Calculated properties

| Compound | System | Functional | Remark | E_seg vs. substitutional solute in bulk HfO2 (E_seg < 0: segregation favored) [eV] |
|---|---|---|---|---|
| N substituting for O at the (110) twin boundary in monoclinic HfO2 | substituting on the most compressed O site, charge -1, one solute atom per 1.15 nm² | r2SCAN | not checked against measurements; no finite-size charge correction | 0.01 |